Cu₃Zn (Pmm2) / DFT (PBEsol) / DOS near EF (about ±0.2 eV): 0.264 states/eV per atom / Fermi-surface average of vF: 9.797 10⁵ m/s / direction-averaged Drude plasma frequency: 8.186 eV / directionally averaged resistivity–mean free path product: 7.944 10⁻¹⁶ Ω m²
IrPtAl₄ (C2/m) / hybrid DFT (HSE06) / DOS near EF (about ±0.2 eV): 0.183 states/eV per atom / isotropic shear modulus μ (Hill approximation): 93.83 GPa / polycrystalline Young's modulus (Hill): 240.5 GPa / VRH Poisson's ratio: 0.281 / longitudinal wave speed cL in a polycrystal: 5.661 km/s / isotropic aggregate VS: 3.122 km/s